Simulation summary

[ωB97M-V/SMD//B3LYP-D4 with no outer waters] aqueous [Ta(C3H2O4)(OH)3(H2O)], distorted octahedral, singlet, ligand bound by 2 carboxyl O; ligand, in any protonation state: malonate: Ta charge in Knizia's intrinsic atomic orbital scheme = 2.01 e, intrinsic atomic orbital charge on the malonate ligand = -1.18 e, sum of IAO atomic charges over the coordinated water molecule = 0.19 e, average IAO charge per hydroxide ligand = -0.34 e, maximum hydrogen IAO charge = 0.445 e
[ωB97M-V/SMD//B3LYP-D4 with no outer waters] aqueous [TaOF3(OH)2]²⁻, octahedral, singlet: Ta charge in Knizia's intrinsic atomic orbital scheme = 1.96 e, mean IAO charge of the coordinated fluorine atoms = -0.66 e, intrinsic atomic orbital (IAO) partial charge of the oxo ligand = -0.92 e, average IAO charge per hydroxide ligand = -0.53 e, maximum hydrogen IAO charge = 0.386 e
[ωB97M-V/SMD//B3LYP-D4 with no outer waters] [TaO(C3H2O4)(OH)2(H2O)]⁻ dissolved in water, distorted octahedral, singlet, ligand bound by 2 carboxyl O; ligand, in any protonation state: malonate: Ta charge in Knizia's intrinsic atomic orbital scheme = 1.89 e, intrinsic atomic orbital charge on the malonate ligand = -1.33 e, average IAO charge per hydroxide ligand = -0.45 e, sum of IAO atomic charges over the coordinated water molecule = 0.13 e, intrinsic atomic orbital (IAO) partial charge of the oxo ligand = -0.79 e, maximum hydrogen IAO charge = 0.433 e